According to r2SCAN, fluorite-type PtIn2 has a highest zone-centre vibration of the computed cell of 163.8 cm⁻¹. According to r2SCAN+D3(BJ)-ATM, K6OTe2 in Fm-3m has a highest zone-centre vibration of the computed cell of 343.1 cm⁻¹. According to HSE06, CsRbGeBrCl3 in Imm2 has a highest zone-centre vibration of the computed cell of 208.3 cm⁻¹. According to PET-OMat-S+D3(BJ) (machine-learned potential), TiSnO4 in Cmmm has a highest zone-centre vibration of the computed cell of 755.4 cm⁻¹. At the r2SCAN level, VFeO3 in R3c (remark: doubtful: the result may have an error that comes from the set-up or the analysis) shows a highest zone-centre vibration of the computed cell of 534.8 cm⁻¹. According to PBEsol, LaYV2O8 in I-4m2 has a highest zone-centre vibration of the computed cell of 894.6 cm⁻¹, an energy of mixing from YVO4 and LaVO4 in the I41/amd structure of 16.11 meV/atom, a shear modulus (Hill average) of 41.45 GPa, a Young's modulus (Hill average) of 112.0 GPa, a Poisson's ratio (Hill average) of 0.351 and a longitudinal speed of sound in a polycrystal of 6.324 km/s. At the r2SCAN level, Sr4ZrPb3O12 in P-1 shows a highest zone-centre vibration of the computed cell of 690.8 cm⁻¹ and an energy of mixing from SrZrO3 and SrPbO3 in the Pnma structure of 1.323 meV/atom. According to r2SCAN+D3(BJ), PtSnS4 in C2/m has a highest zone-centre vibration of the computed cell of 346.0 cm⁻¹. According to MACE-MPA-0 (machine-learned potential), BaCaBi2O4I2 in Amm2 has a highest zone-centre vibration of the computed cell of 521.0 cm⁻¹ and an energy of mixing from CaBiO2I and BaBiO2I in the Cmcm structure of 14.83 meV/atom. According to r2SCAN+D3(BJ), Hg4TeSe3 in Pm has a highest zone-centre vibration of the computed cell of 188.9 cm⁻¹ and an energy of mixing from HgSe and HgTe in the Pnma structure of 6.960 meV/atom. At the r2SCAN level, Hg2SnGeAs3P in P1 shows a highest zone-centre vibration of the computed cell of 336.7 cm⁻¹ and an energy of mixing from Hg2SnGeP4 and Hg2SnGeAs4 in the I-4 structure of 1.888 meV/atom. According to r2SCAN, Rb2ZrClI4Br in I4mm has a highest zone-centre vibration of the computed cell of 315.6 cm⁻¹.